tetragonal NiAl2O4 (nickel aluminate) (P4122), (100)-oriented surface, terminated by half a layer of Ni2O4 over NiAl3O4 by r2SCAN+U → perpendicular relaxation of the outermost nickel atoms away from the slab's central plane -0.13 Å
double perovskite strontium yttrium ruthenate (10-1), terminated by O over O and O by DFT-r2SCAN → perpendicular relaxation of the outermost oxygen atoms away from the slab's central plane -0.34 Å
trigonal ordered ZnTe0.5Se0.5 (11-20) (P3m1), terminated by Zn2TeSe over Zn2TeSe by r2SCAN+rVV10 → perpendicular relaxation of the outermost tellurium atoms away from the slab's central plane 0.39 Å, perpendicular relaxation of the outermost selenium atoms away from the slab's central plane -0.12 Å
rhombohedral Hf1 Sn4 Ti6 (01-12) (R-3m), terminated by Sn over 2 Ti by DFT-r2SCAN → perpendicular relaxation of the outermost tin atoms away from the slab's central plane -0.01 Å
tetragonal Ba2YCu3O6 (P4/mmm), (101) surface, ending in CuO over Ba by DFT-r2SCAN → perpendicular relaxation of the outermost copper atoms away from the slab's central plane -0.14 Å, perpendicular relaxation of the outermost oxygen atoms away from the slab's central plane -0.12 Å
Ti3P (P42/n), (100) surface, ending in Ti over P and Ti by DFT-r2SCAN → perpendicular relaxation of the outermost titanium atoms away from the slab's central plane -0.19 Å
tetragonal O6 Ta2 V1 (100) (P42/mnm), terminated by 2 O over O by r2SCAN+U → perpendicular relaxation of the outermost oxygen atoms away from the slab's central plane 0.13 Å
chalcostibite copper antimony disulfide (010) (Pnma), terminated by CuSbS2 over CuSbS2 by r2SCAN+rVV10 → perpendicular relaxation of the outermost copper atoms away from the slab's central plane -0.73 Å, perpendicular relaxation of the outermost antimony atoms away from the slab's central plane -0.23 Å, perpendicular relaxation of the outermost sulfur atoms away from the slab's central plane 0.02 Å